Simulation summary

r2SCAN+rVV10 shifted to the HSE06 gap predicts that Cd3AsIBr2 (Pm, no. 6) has a n(589 nm) for E ⊥ bc of 2.52, a b-axis refractive index at 589 nm of 2.54 and an index of refraction for c-polarized light (589 nm) of 2.59.
r2SCAN shifted to the HSE06 gap with spin–orbit coupling gives BiTeCl (P3m1) an ordinary index no at 589 nm (E ⊥ c) of 3.62 and an index of refraction for c-polarized light (589 nm) of 3.20.
r2SCAN+U shifted to the HSE06 gap gives Mo3TlO8 (C2/m, no. 12) a n(589 nm) at 19° from c of 2.24, a n (λ = 589 nm, E at 6° to b) of 2.37 and a refractive index at 589 nm in a direction 22° from the a axis of 2.42.
r2SCAN shifted to the HSE06 gap predicts that RuAgF6 (P-31c, no. 163) has an ordinary index no at 589 nm (E ⊥ c) of 3.79 and an index of refraction for c-polarized light (589 nm) of 4.19.
r2SCAN+U shifted to the HSE06 gap predicts that BiMnWO6 (Cc) has a n(589 nm) at 17° from c of 2.35, a b-axis refractive index at 589 nm of 2.41 and a refractive index at 589 nm in a direction 18° from the a axis of 2.48.
r2SCAN+rVV10 shifted to the HSE06 gap predicts that PaPb2Cl8 (C2/m, no. 12) has a b-axis refractive index at 589 nm of 1.85, a refractive index at 589 nm in a direction 13° from the a axis of 1.91 and a n(589 nm) at 10° from c of 1.95.
r2SCAN+U shifted to the HSE06 gap predicts that VRhMnO6 (P-31c, no. 163) has an ordinary index no at 589 nm (E ⊥ c) of 5.03 and an index of refraction for c-polarized light (589 nm) of 4.66.
r2SCAN+rVV10 shifted to the HSE06 gap predicts that C8H8N6NiS2 (P2_1/c, no. 14) has a n(589 nm) at 17° from c of 1.71, a refractive index at 589 nm in a direction 35° from the a axis of 1.79 and a b-axis refractive index at 589 nm of 2.08.
r2SCAN+rVV10 shifted to the HSE06 gap gives PtFr2H4 (I4/mmm, no. 139) an ordinary index no at 589 nm (E ⊥ c) of 1.88 and an index of refraction for c-polarized light (589 nm) of 1.90.
r2SCAN+rVV10 shifted to the HSE06 gap predicts that C16H12Cl2OS (P21) has a b-axis refractive index at 589 nm of 1.70, a refractive index at 589 nm in a direction 20° from the a axis of 1.95 and a n(589 nm) at 27° from c of 3.48.
r2SCAN+rVV10 shifted to the HSE06 gap gives Hf2TeS6 (C2/m, no. 12) a refractive index at 589 nm in a direction 38° from the a axis of 2.99, a b-axis refractive index at 589 nm of 3.91 and a n(589 nm) at 50° from c of 4.29.
r2SCAN+U shifted to the HSE06 gap predicts that alluaudite NaMnFe2P3O12 has a n(589 nm) at 44° from c of 1.80, a refractive index at 589 nm in a direction 35° from the a axis of 1.88 and a n (λ = 589 nm, E at 29° to b) of 1.91.